First-principles data

compound	symmetry	system	theory	remark	calculated decrease in band gap [eV]	valence band maximum relative to that of the perfect crystal [eV]	conduction band minimum relative to that of the pristine bulk [eV]
SiC	F-43m	coherent twin boundary on (111), a rotation twin, repeated every 35 Å	r2SCAN	not checked against measurements; a shift away from the gap comes only from the repetition; not converged with the faults' spacing	-0.050	0.018	0.067
scandium(III) nitride (ScN)	Fm-3m, cubic	anion-plane coherent twin interface on (111), repeat distance 28 Å	r2SCAN	not checked against measurements; a shift away from the gap comes only from the repetition	0.047	0.135	0.088
cadmium(II) sulfide (CdS)	P63mc, hexagonal	(0001) I2 intrinsic stacking fault, 3% out-of-plane compression, with work against the resulting constant stress counted in the energy, periodic array with 53 Å spacing	r2SCAN	not checked against measurements	0.035	0.012	-0.023
ZnS	P63mc	I2 stacking fault on (0001), repeated every 50 Å	HSE06 on r2SCAN geometries	a shift away from the gap comes only from the repetition	0.012	-0.002	-0.013